{"formula": "NbVO5", "sg": "C2/m", "case": "Mo substituting for Nb, 1 in 6", "xc": "DD-r2SCANH", "calculated highest occupied to lowest unoccupied eigenvalue gap [eV]": 2.444, "cell spin magnetic moment [μB]": 1, "maximum spin magnetic moment on a single atom [μB]": 0.651}